crystal; symmetry; system; lab value; functional; remark; result
monoclinic Cu1 P3 Si2; Cm; -; -; SOGGA; -; volume 18 Å³/atom
rhombohedral UO2F2 (uranyl fluoride); R-3m; two-dimensional structure, 3-layer-thick film; -; r2SCAN+D3(BJ); -; hole mass (harmonic mean over directions) 4.848 m_e
triclinic Mo3 Se5 Te3 Ti1; P1; neutral Se self-interstitial, 24-atom simulation cell; -; rVV10; -; density of states within about 0.4 eV of the Fermi level 0.409 states/eV per atom
monoclinic Cu2 S5 Sr2 U1; C2/m; neutral Cu vacancy defect, 30-atom simulation cell; -; DFT-PBEsol; -; "net spin moment of the cell 5 μB; largest spin moment on one atom 1.562 μB"
cubic Mg1 S8 V4; F-43m; Te incorporated on the S sublattice (4-fold site), substitution level 1/32; -; DFT-r2SCAN; -; "lattice constant a 9.883 Å; mean distance from the doped site to its 4 nearest neighbours 2.916 Å; change in volume per atom 0.416 %"
rhombohedral As3 Se4; R-3m; two-dimensional structure, 2-layer-thick film; -; r2SCAN+rVV10; -; work function 4.5 eV
rhombohedral La2 O6 Ru1 Sr1; R-3; F incorporated on the O sublattice, substitution level 1/24; -; N12-SX; doubtful; "calculated widest gap near the Fermi level 1.594 eV; calculated gap between filled and empty levels 1.594 eV"
MgZn2S2Te; Imm2; (100) surface, 6.0 Å film; -; PET-OMat-S (machine-learned potential); -; surface energy 0.3 J/m2
tetragonal ordered Mg0.125Cd0.75Zn0.125Se; P-42m; neutral Cd vacancy defect (site 2 of 3), 32-atom simulation cell; -; DFT-r2SCAN; -; "mean outward shift of the defect site's first shell of neighbours -0.108 Å; largest shift of a host atom 0.150 Å"
tetragonal Se4 Si1 Zn2; I-42d; -; -; PET-OMAD-S (machine-learned potential); -; volume 23 Å³/atom
monoclinic Ca2 Ga1 Pd6; C2/m; -; -; r2SCAN+D3(BJ)-ATM; -; volume 18 Å³/atom
MgScMoO4; Imma; -; -; DFT-PBEsol; doubtful: a reported test of magnetic order or of stability may not show what is said of it; density of states within about 0.4 eV of the Fermi level 0.367 states/eV per atom
(001) monoclinic K1 O3 Tc1 surface; P2_1/m; 13.0 Å thick film; -; DFT-r2SCAN; -; electron affinity 2.5 eV
tetragonal Nb3 Ru4 V1; P4/mmm; neutral Nb vacancy defect (14-fold site), 32-atom cell, chemical potentials of the pure elements; -; DFT-HSE06; doubtful: it includes the strain energy of another functional's geometry; defect formation energy 2.0 eV
rhombohedral H1 In1 K1 Sb1; R3m; neutral Sb vacancy defect, 52-atom simulation cell; -; DFT-r2SCAN; doubtful; "net spin moment of the cell 0.500 μB; largest spin moment on one atom 0.009 μB"
Cd2Ge2P3As; C2; -; -; DFT-r2SCAN; -; energy of formation -0.2 eV/atom
(110) tetragonal Ca1 Mg2 Y3 surface; P4/mmm; 10.6 Å thick film; -; DFT-PBEsol; -; work function 3.3 eV
Ag2AlBO4; I-4; -; -; DFT-HSE06; -; calculated smallest direct gap 2.866 eV
Pd6SnTe2; P31m; Se substituting for Te, 1 in 12; -; MACE-MPA-0 (machine-learned potential); -; substitution energy 0.2 eV
BaAgSb; I41md; (100) surface, 4.7 Å film; -; r2SCAN+SOC; doubtful: it includes the strain energy of another functional's geometry; surface energy 0.6 J/m2
triclinic Fe3 H2 Na3 O22 Se6; P1; dopants close together; -; DFT-PBEsol; -; "lattice constant a 8.327 Å; lattice constant b 8.857 Å; lattice constant c 9.165 Å; shortest distance between the two H atoms 3.215 Å"
Ruddlesden-Popper Ba2SnO4; I4/mmm; (100) surface, 4.2 Å film; -; DFT-r2SCAN; -; surface energy 0.9 J/m2
monoclinic Au4 In2 Sb1; P2_1/m; neutral Au vacancy defect (10-fold site), 28-atom cell, chemical potentials of the pure elements; -; DFT-r2SCAN; -; defect formation energy 0.5 eV
(010) monoclinic C1 Ge4 Sn1 surface; Cm; 7.6 Å thick film; -; DFT-HSE06; -; ionization energy 4.8 eV
monoclinic ordered Sr0.75Ca0.25HfO3; Pm; Ta incorporated on the Hf sublattice (site 1 of 2), substitution level 1/8; -; DFT-r2SCAN; -; "net spin moment of the cell 1 μB; largest spin moment on one atom 0.404 μB"
orthorhombic Cu1 Hf1 Li1 S4 Zn1; P222; -; -; DFT-PBEsol; -; "mean electronic relative permittivity 6.702; long-wavelength refractive index (mean over directions) 2.589"
monoclinic Ge6 S1 Sn1 Te6; Cm; neutral Ge vacancy defect (site 3 of 6), 42-atom cell, chemical potentials of the pure elements; -; optPBE-vdW; doubtful: it includes the strain energy of another functional's geometry; defect formation energy 0.7 eV
Pt2Pd13; P-1; neutral Pd vacancy (site 6 of 7), 30-atom cell, Pd-rich; -; MACE-MPA-0 (machine-learned potential); -; defect formation energy 1.2 eV
tetragonal Al4 Ir5 Mo1; P4/mmm; neutral Ir vacancy defect (site 3 of 3), 40-atom cell, chemical potentials of the pure elements; -; DFT-PBEsol; -; defect formation energy 1.6 eV
hexagonal C1 Hf1 Te1 Zr1; P6_3mc; neutral C self-interstitial, 32-atom cell, chemical potentials of the pure elements; -; DFT-HSE06; doubtful: it includes the strain energy of another functional's geometry; defect formation energy 2.1 eV
trigonal Cu1 Hf1 Zn1; P31m; In incorporated on the Zn sublattice, substitution level 1/9; -; PET-MAD-S 1.6 (machine-learned potential); doubtful: it relaxed to a cell whose proportions differ from the given one's by over 8%; substitution energy 0.2 eV
tetragonal Ni2Si (dinickel silicide); P4/nmm; (100) facet, 15.3 Å thick film; Ni2Si (Pnma): work function 4.94 eV; r2SCAN+rVV10; -; work function 4.9 eV